Simulation summary

Sr9LaPd4In2 in P1, middle pair / r2SCAN+SOC / D(E) averaged from about 0.4 eV below to about 0.4 eV above E<sub>F</sub>: 0.593 states/eV per atom
Pt<sub>5</sub>AlSn in P4/mmm, neutral tin-on-platinum antisite (Sn<sub>Pt</sub>) (11-fold site), supercell size: 28 atoms / WC / D(E) averaged from about 0.4 eV below to about 0.4 eV above E<sub>F</sub>: 0.268 states/eV per atom
La<sub>2</sub>PdGe<sub>2</sub> in C2/m, nickel on the palladium site (Ni<sub>Pd</sub>), 1 out of 6 / HSE06 hybrid DFT / ΔE<sub>sub</sub>: 1.05 eV
Hf<sub>2</sub>Ru<sub>6</sub>C in Fm-3m / r2SCAN+SOC / D(E) averaged from about 0.4 eV below to about 0.4 eV above E<sub>F</sub>: 0.934 states/eV per atom